Calculated properties

Calculations on Ta3Zr2Fe2 (No. 12) ((001) plane strained biaxially by +2.4%, remaining dimensions unchanged) with r²SCAN yield a mean NN distance of 2.517 Å, a shortest Zr–neighbor distance in the first coordination shell of 2.699 Å and a longest Zr bond length in the first coordination shell of 2.699 Å.

With AM05, we obtain for TiMo2Mn (F-43m) a D(E) averaged from about 0.2 eV below to about 0.2 eV above EF of 0.684 states/eV per atom and an average Fermi velocity of 4.218 10⁵ m/s.

With PBEsol, we obtain for SrPdSn2 (No. 63) an elastic-constant Debye temperature TD of 207.6 K.

With r²SCAN, we obtain for SrPb2SnTe3S (No. 6) (uniaxial [100] strain of +2%, laterally clamped) a CBM effective mass of 0.37 m₀.

With GW (G₀W₀@PBEsol), we obtain for rutile MgF2 (No. 136) ((110) plane strained biaxially by +1%) a calculated energy band gap of 11.28 eV. As measured, unstrained MgF2 (P42/mnm) has an optical gap of 11.8 eV (single crystal, approximate one-photon absorption edge).

With HSE06, we obtain for In2CoAu3Sn3 (No. 156) (at the lattice parameters of In2AgAu3Sn3) a D(E) averaged from about 0.2 eV below to about 0.2 eV above EF of 0.291 states/eV per atom and a largest on-site spin moment of 2.584 μB.

With PBEsol, we obtain for HfTa3Nb3C7 (No. 160) (at 7.5 GPa) an average volume per atom of 10.9 Å^3/atom.

With r²SCAN, we obtain for Ti5C4N (No. 71) ((010) plane strained biaxially by +2.25%) a calculated energy band gap of 0.00 eV.